Simulation summary

Ba3YIr2O9 (space group P63/mmc) | r²SCAN | average atomic basin volume of barium from Bader analysis: 22.7 Å^3 | average atomic basin volume of yttrium from Bader analysis: 11.6 Å^3 | average atomic basin volume of iridium from Bader analysis: 11.2 Å^3 | average atomic basin volume of oxygen from Bader analysis: 12.9 Å^3
ZrGaBr5 (space group C2/c, monoclinic) | r²SCAN+rVV10 | VB1–VB2 splitting: 0.47 eV
Ga2Ir (space group Cmcm, orthorhombic) | r²SCAN | Fermi-level density of states g(EF) in the presence of SOC: 0.18 per eV per atom
Zn2Ag3Sc (space group P63/mmc, hexagonal) | r²SCAN | minimum Ag–Zn interatomic distance: 2.61 Å | minimum Sc–Ag interatomic distance: 2.92 Å
Sn2NpNaCl8 (space group P-1, triclinic) | r²SCAN+rVV10 | hole mass 21° off [110]: 7.8 m0 | hole effective mass at 22° from the a axis: 18 m0
AgNaRb2Cl5 (space group Cmc21, orthorhombic) | r²SCAN+rVV10 | average atomic basin volume of rubidium from Bader analysis: 27.0 Å^3 | average atomic basin volume of sodium from Bader analysis: 9.8 Å^3 | average atomic basin volume of silver from Bader analysis: 19.1 Å^3 | average atomic basin volume of chlorine from Bader analysis: 33.0 Å^3
InMgSr4 (space group P4/mmm, tetragonal) | r²SCAN | CIELAB lightness L*: 80 | CIELAB a*: 3 | CIELAB b* (+ yellow, − blue): 16 | C* value in CIELAB color space: 16
IrFe5 (space group Cmmm, orthorhombic) | r²SCAN | imaginary part of the interband dielectric function at 0.5 eV: 58 | imaginary part of the interband dielectric function at 0.75 eV: 36 | imaginary part of the interband dielectric function at 1 eV: 33 | imaginary part of the interband dielectric function at 1.25 eV: 28 | imaginary part of the interband dielectric function at 1.5 eV: 25 | imaginary part of the interband dielectric function at 2 eV: 21
TaTl2Br2Cl4 (space group C2/m, monoclinic) | r²SCAN+rVV10 | net magnetic moment μ: 0.00 μ_B/atom
InCu2Pd6 (space group C2/m, monoclinic) | r²SCAN | Vzz at the Cu nucleus: -1.11 ×10²¹ V/m² | EFG asymmetry parameter η at the Cu site: 0.45 | magnitude of CQ(Cu): 5.92 MHz | highest nuclear quadrupole resonance frequency of copper: 3.06 MHz | Vzz at the In nucleus: -5.47 ×10²¹ V/m² | EFG asymmetry parameter η at the In site: 0.12
Ag2CrO6P (space group C2/m, monoclinic) | r²SCAN+U | me*[010]: 3.0 m0 | effective mass of electrons at an angle of 6° to [101]: 36 m0
UScBa2S6 (space group P21/c, monoclinic) | r²SCAN+rVV10 | net magnetic moment μ: 0.00 μ_B/atom